Simulation summary

With anisotropic Eliashberg theory in r2SCAN, we obtain for trigonal dititanium carbide (#166) (spin-orbit: if heavy) an anisotropic Eliashberg T$_{c}$ (r2SCAN, with any spin-orbit correction) of 0.6 K.
With anisotropic Eliashberg theory in r2SCAN, we obtain for Mg$_{2}$NSc$_{6}$ (#225) an anisotropic Eliashberg T$_{c}$ (r2SCAN, with any spin-orbit correction) of 0.0 K.
With anisotropic Eliashberg theory in r2SCAN, we obtain for NdNiSi$_{2}$ (#63) an anisotropic Eliashberg T$_{c}$ (r2SCAN, with any spin-orbit correction) of 0.4 K.
With anisotropic Eliashberg theory in r2SCAN, we obtain for CGaMo$_{2}$ MAX phase (#194) an anisotropic Eliashberg T$_{c}$ (r2SCAN, with any spin-orbit correction) of 10.8 K.
With anisotropic Eliashberg theory in r2SCAN, we obtain for NOZr$_{3}$ (#12) (spin-orbit: if heavy) an anisotropic Eliashberg T$_{c}$ (r2SCAN, with any spin-orbit correction) of 4.4 K.
With anisotropic Eliashberg theory in r2SCAN, we obtain for MnP-type PdSi (Pnma) an anisotropic Eliashberg T$_{c}$ (r2SCAN, with any spin-orbit correction) of 0.2 K.
With anisotropic Eliashberg theory in r2SCAN, we obtain for MoPd$_{7}$ (#12) (spin-orbit: if heavy) an anisotropic Eliashberg T$_{c}$ (r2SCAN, with any spin-orbit correction) of 0.0 K.
Calculations on Sc4S3 (Cmmm) with anisotropic Eliashberg theory in r2SCAN yield an anisotropic Eliashberg T$_{c}$ (r2SCAN, with any spin-orbit correction) of 0.3 K.
With anisotropic Eliashberg theory in r2SCAN, we obtain for Cu$_{4}$NaS$_{4}$ (#164) an anisotropic Eliashberg T$_{c}$ (r2SCAN, with any spin-orbit correction) of 0.0 K.
With anisotropic Eliashberg theory in r2SCAN, we obtain for indium (In) (#139) an anisotropic Eliashberg T$_{c}$ (r2SCAN, with any spin-orbit correction) of 4.3 K.
Calculations on Zr2Mo2C3 (C2/m) (spin-orbit: if heavy) with anisotropic Eliashberg theory in r2SCAN yield an anisotropic Eliashberg T$_{c}$ (r2SCAN, with any spin-orbit correction) of 2.0 K.
Calculations on La4P2Br3 (P-3m1) with anisotropic Eliashberg theory in r2SCAN yield an anisotropic Eliashberg T$_{c}$ (r2SCAN, with any spin-orbit correction) of 0.2 K.
With anisotropic Eliashberg theory in r2SCAN, we obtain for Ge$_{3}$Ti$_{5}$ (#193) an anisotropic Eliashberg T$_{c}$ (r2SCAN, with any spin-orbit correction) of 0.0 K.
Calculations on AlRhSc$_{2}$ (#225) (spin-orbit: if heavy) with anisotropic Eliashberg theory in r2SCAN yield an anisotropic Eliashberg T$_{c}$ (r2SCAN, with any spin-orbit correction) of 0.1 K.
Calculations on La3As2Se (Immm) with anisotropic Eliashberg theory in r2SCAN yield an anisotropic Eliashberg T$_{c}$ (r2SCAN, with any spin-orbit correction) of 0.0 K.
With anisotropic Eliashberg theory in r2SCAN, we obtain for CrB-type GeY (#63) an anisotropic Eliashberg T$_{c}$ (r2SCAN, with any spin-orbit correction) of 0.0 K.
With anisotropic Eliashberg theory in r2SCAN, we obtain for Ga$_{4}$LaLi$_{2}$ (#166) an anisotropic Eliashberg T$_{c}$ (r2SCAN, with any spin-orbit correction) of 0.1 K.
Calculations on AlB2-type TiB2 (P6/mmm) with anisotropic Eliashberg theory in r2SCAN yield an anisotropic Eliashberg T$_{c}$ (r2SCAN, with any spin-orbit correction) of 0.0 K.
Calculations on GaNaZn (#44) with anisotropic Eliashberg theory in r2SCAN yield an anisotropic Eliashberg T$_{c}$ (r2SCAN, with any spin-orbit correction) of 0.1 K.
With anisotropic Eliashberg theory in r2SCAN, we obtain for La$_{4}$Rh$_{3}$Si (#25) an anisotropic Eliashberg T$_{c}$ (r2SCAN, with any spin-orbit correction) of 1.4 K.
Calculations on NiPdSi2 (P21/m) with anisotropic Eliashberg theory in r2SCAN yield an anisotropic Eliashberg T$_{c}$ (r2SCAN, with any spin-orbit correction) of 0.1 K.
With anisotropic Eliashberg theory in r2SCAN, we obtain for NiCu7 (Fm-3m) an anisotropic Eliashberg T$_{c}$ (r2SCAN, with any spin-orbit correction) of 0.0 K.
Calculations on Ho$_{3}$N$_{2}$ (#164) with anisotropic Eliashberg theory in r2SCAN yield an anisotropic Eliashberg T$_{c}$ (r2SCAN, with any spin-orbit correction) of 0.0 K.
Calculations on CuGeSi$_{2}$Sr$_{2}$ (#69) with anisotropic Eliashberg theory in r2SCAN yield an anisotropic Eliashberg T$_{c}$ (r2SCAN, with any spin-orbit correction) of 0.0 K.
Calculations on GaNbZr (#194) (spin-orbit: if heavy) with anisotropic Eliashberg theory in r2SCAN yield an anisotropic Eliashberg T$_{c}$ (r2SCAN, with any spin-orbit correction) of 0.0 K.
Calculations on La$_{2}$Pd$_{6}$Zn (#164) with anisotropic Eliashberg theory in r2SCAN yield an anisotropic Eliashberg T$_{c}$ (r2SCAN, with any spin-orbit correction) of 0.0 K.
With anisotropic Eliashberg theory in r2SCAN, we obtain for Rh$_{3}$Zn$_{4}$ (#148) an anisotropic Eliashberg T$_{c}$ (r2SCAN, with any spin-orbit correction) of 0.0 K.
Calculations on N$_{5}$Sc$_{4}$Ti (#139) with anisotropic Eliashberg theory in r2SCAN yield an anisotropic Eliashberg T$_{c}$ (r2SCAN, with any spin-orbit correction) of 12.6 K.
With anisotropic Eliashberg theory in r2SCAN, we obtain for La3YO (Pm-3m) an anisotropic Eliashberg T$_{c}$ (r2SCAN, with any spin-orbit correction) of 1.1 K.
Calculations on pentatitanium trisilicide (Ti$_{5}$Si$_{3}$) (#193) with anisotropic Eliashberg theory in r2SCAN yield an anisotropic Eliashberg T$_{c}$ (r2SCAN, with any spin-orbit correction) of 0.0 K.
Calculations on CoNiSi$_{4}$ (#166) with anisotropic Eliashberg theory in r2SCAN yield an anisotropic Eliashberg T$_{c}$ (r2SCAN, with any spin-orbit correction) of 0.0 K.
With anisotropic Eliashberg theory in r2SCAN, we obtain for AlGe$_{2}$YZn (#156) an anisotropic Eliashberg T$_{c}$ (r2SCAN, with any spin-orbit correction) of 0.0 K.